Computed values

Compound, Symmetry, System, Functional, Remark, Result
beta-gallium sesquioxide, -, "(Be_Ga–C_O) defect complex, charge +3, at a 6-fold site of Ga and a 4-fold site of O, C1 but nearly Cs symmetry, atom: the defect's Be, with 4 O and 2 Ga as neighbours", r2SCAN, -, "on-site force constant (stiffest axis, with all other atoms held) 20.5 eV/Å²; on-site force constant (middle axis, with all other atoms held) 12.9 eV/Å²; on-site force constant (softest axis, with all other atoms held) 7.89 eV/Å²"
diamond cubic elemental silicon, Fd-3m, "(N_Si–C_i) defect complex, charge -1, C1 symmetry, atom: the defect's N, with 3 Si as neighbours", r2SCAN, -, "on-site force constant (stiffest axis, with all other atoms held) 29.4 eV/Å²; on-site force constant (middle axis, with all other atoms held) 21.8 eV/Å²; on-site force constant (softest axis, with all other atoms held) 4.45 eV/Å²"
wurtzite GaN, P63mc, "P on N's site, charge 0, C3v symmetry, atom: the defect's P, with 4 Ga as neighbours", r2SCAN, -, "on-site force constant (stiffest axis, with all other atoms held) 22.5 eV/Å²; on-site force constant (middle axis, with all other atoms held) 21.9 eV/Å²; on-site force constant (softest axis, with all other atoms held) 21.8 eV/Å²"
alpha-quartz silicon(IV) oxide, -, "(N_O–Na_i) defect complex, charge +1, C1 symmetry, atom: the defect's N, with 2 Si and 1 Na as neighbours", r2SCAN, -, "on-site force constant (stiffest axis, with all other atoms held) 43.7 eV/Å²; on-site force constant (middle axis, with all other atoms held) 12.8 eV/Å²; on-site force constant (softest axis, with all other atoms held) 6.75 eV/Å²"
monoclinic HfO2, P21/c, "C on O's site next to Y on Hf's site, charge +3, at a 3-fold site of O, C1 symmetry, atom: the defect's C, with 2 O, 1 Hf and 1 Y as neighbours", r2SCAN, -, "on-site force constant (stiffest axis, with all other atoms held) 58.2 eV/Å²; on-site force constant (middle axis, with all other atoms held) 45.7 eV/Å²; on-site force constant (softest axis, with all other atoms held) 4.81 eV/Å²"
corundum (aluminum(III) oxide), -, "point defect C_O, charge -2, C1 symmetry, atom: the defect's C, with 5 Al as neighbours", r2SCAN, -, "on-site force constant (stiffest axis, with all other atoms held) 39.3 eV/Å²; on-site force constant (middle axis, with all other atoms held) 30.7 eV/Å²; on-site force constant (softest axis, with all other atoms held) 23.2 eV/Å²"
4H-carborundum, P63mc, "(F_C–Va_Si) defect complex, 4H polytype, charge -1, Cs symmetry, atom: the defect's F, with 3 Si as neighbours", r2SCAN, -, "on-site force constant (stiffest axis, with all other atoms held) 6.39 eV/Å²; on-site force constant (middle axis, with all other atoms held) 3.85 eV/Å²; on-site force constant (softest axis, with all other atoms held) 3.78 eV/Å²"
monoclinic zirconium(IV) oxide, P21/c, "(N_O–H_i) defect complex, charge +2, at a 3-fold site of O, C1 symmetry, atom: the defect's H, with 1 N as neighbours", r2SCAN, -, "on-site force constant (stiffest axis, with all other atoms held) 39.9 eV/Å²; on-site force constant (middle axis, with all other atoms held) 7.31 eV/Å²; on-site force constant (softest axis, with all other atoms held) 2.16 eV/Å²; harmonic zero-point energy with H less that with D 96 meV"
carbon (C), Fd-3m, "(C_i–H_i) defect complex, charge -1, Cs symmetry, atom: the defect's C, with 1 H and 3 C as neighbours", r2SCAN, -, "on-site force constant (stiffest axis, with all other atoms held) 89.8 eV/Å²; on-site force constant (middle axis, with all other atoms held) 70.8 eV/Å²; on-site force constant (softest axis, with all other atoms held) 63.5 eV/Å²"
beta-trisilicon tetranitride, P63/m, "(Mg_Si–Si_N) defect complex, charge -2, C1 but nearly Cs symmetry, atom: the defect's Mg, with 4 N and 1 Si as neighbours", r2SCAN, further local modes may be missing, "on-site force constant (stiffest axis, with all other atoms held) 26.2 eV/Å²; on-site force constant (middle axis, with all other atoms held) 20.4 eV/Å²; on-site force constant (softest axis, with all other atoms held) 7.42 eV/Å²"
InGaZnO4, P2/m, "interstitial O, Ga and Zn ordered in rows, charge +1, C1 but nearly Cs symmetry, atom: the defect's O, with 1 O and 2 In as neighbours", r2SCAN, a nearby empty level may soften the modes too much, "on-site force constant (stiffest axis, with all other atoms held) 35.6 eV/Å²; on-site force constant (middle axis, with all other atoms held) 6.01 eV/Å²; on-site force constant (softest axis, with all other atoms held) 4.89 eV/Å²"
wurtzite AlN, P63mc, "B on Al's site next to O on N's site, charge +1, Cs symmetry, atom: the defect's O, with 3 Al as neighbours", r2SCAN, -, "on-site force constant (stiffest axis, with all other atoms held) 21.2 eV/Å²; on-site force constant (middle axis, with all other atoms held) 19.6 eV/Å²; on-site force constant (softest axis, with all other atoms held) 8.21 eV/Å²"
cubic indium monophosphide, F-43m, "(Cd_In–O_P) defect complex, charge 0, C3v symmetry, atom: the defect's O, with 3 In as neighbours", r2SCAN, the structure may be metastable in r2SCAN, "on-site force constant (stiffest axis, with all other atoms held) 8.35 eV/Å²; on-site force constant (middle axis, with all other atoms held) 8.33 eV/Å²; on-site force constant (softest axis, with all other atoms held) 2.78 eV/Å²"
zinc-blende SiGe, F-43m, "B on Ge's site next to interstitial H, an ordered alloy, charge 0, C3v symmetry, atom: the defect's H, with 1 B and 1 Si as neighbours", r2SCAN, -, "on-site force constant (stiffest axis, with all other atoms held) 12.8 eV/Å²; on-site force constant (middle axis, with all other atoms held) 0.72 eV/Å²; on-site force constant (softest axis, with all other atoms held) 0.72 eV/Å²; harmonic zero-point energy with H less that with D 49 meV"
hexagonal La2O3, P-3m1, "Al on La's site, charge 0, C3 but nearly C3v symmetry, atom: the defect's Al, with 4 O as neighbours", r2SCAN, -, "on-site force constant (stiffest axis, with all other atoms held) 25.5 eV/Å²; on-site force constant (middle axis, with all other atoms held) 25.2 eV/Å²; on-site force constant (softest axis, with all other atoms held) 20.1 eV/Å²"